r²SCANh predicts that Li2SnSiS4 [I-42m] has an electronic permittivity of 7.11, a lowest optical vibration at Γ of -95 cm⁻¹ and a highest vibration at Γ, with the longitudinal shift of 555 cm⁻¹.

HSE06 gives Ba3 O4 Zn1 [No. 62] an electronic permittivity of 3.97, a lowest optical vibration at Γ of 21 cm⁻¹ and a highest vibration at Γ, with the longitudinal shift of 542 cm⁻¹.

HSE06, on the structure from r²SCAN+U+rVV10 predicts that O7 W1 Y3 [No. 63] has an electronic permittivity of 4.21.

PBE0 gives Al6 Ba2 O11 [No. 58] an electronic permittivity of 2.93, a lowest optical vibration at Γ of 44 cm⁻¹ and a highest vibration at Γ, with the longitudinal shift of 939 cm⁻¹.

r²SCAN predicts that Al1 In2 N3 [No. 186] has an electronic permittivity of 6.43, a lowest optical vibration at Γ of 54 cm⁻¹, a highest vibration at Γ, with the longitudinal shift of 803 cm⁻¹ and a mean frequency of the polar vibrations of 448 cm⁻¹.

r²SCAN predicts that Al2 O7 Si2 [No. 15] has an electronic permittivity of 2.71, a lowest optical vibration at Γ of 130 cm⁻¹, a highest vibration at Γ, with the longitudinal shift of 1182 cm⁻¹ and a mean frequency of the polar vibrations of 430 cm⁻¹.

PBE0 predicts that Bi2 O5 Te1 [No. 39] has an electronic permittivity of 4.57, a lowest optical vibration at Γ of 31 cm⁻¹ and a highest vibration at Γ, with the longitudinal shift of 796 cm⁻¹.

r²SCANh gives RbScO2 [P63/mmc] an electronic permittivity of 3.60, a lowest optical vibration at Γ of 70 cm⁻¹ and a highest vibration at Γ, with the longitudinal shift of 614 cm⁻¹.